crystal  symmetry  case  theory  remark  result
Hf4N3  I4/mmm  -  PBEsol  -  unit-cell parameter a 4.480 angstrom; lattice parameter c 9.023 angstrom; crystallographic density Dx 13.87 g/cm3; average nearest-neighbour interatomic distance 2.205 angstrom; minimum nearest-neighbour distance 2.157 angstrom
IrO2  P42/mnm  (110) surface, 12.6 Å film  r²SCAN+D3(BJ)  -  surface energy 2.02 J m-2
Sn2ZnO5(001) surface  Cmcm  thickness t = 15.6 Å  PBEsol+U  -  electron affinity 5.87 eV
CaAsTe3  R-3  two-dimensional crystal, 3-layer stack  r²SCAN+D4  -  electron affinity 4.71 eV
ScGaO3  C2/m  (001) surface, 11.7 Å film  PBE  -  surface energy 1.37 J m-2
InScYN3  Pmmm  -  PBEsol  -  mean Y–neighbor distance (6 nearest neighbors) 2.361 angstrom
Ga6Te2SSe3  -  two-dimensional crystal  PET-OMAD-S (machine-learned potential)  doubtful: the cell and its end members may not have kept one structure  mixing energy relative to isostructural Ga2TeSe and Ga2SSe sheets -8.365 meV per atom
Zr2TaC3  I4/mmm  (001) surface, 20.6 Å film  PBEsol  -  surface energy 1.71 J m-2
CsBrF  I4/mmm  -  SevenNet-0 (machine-learned potential)  -  formation energy -1.87 eV atom⁻¹
PtRuGeSi(001) surface  P2_1  thickness t = 14.7 Å  PET-OMat-S (machine-learned potential)  -  surface energy 1.00 J m-2
ZrGa3  I4/mmm  (100) surface, 7.8 Å film  PBEsol  doubtful: it includes the strain energy of another functional's geometry  surface energy 1.71 J m-2
GeC  -  neutral C vacancy (VC) in a sheet, 32-atom cell, C-rich growth conditions  PET-OMat-S (machine-learned potential)  -  formation energy 1.74 eV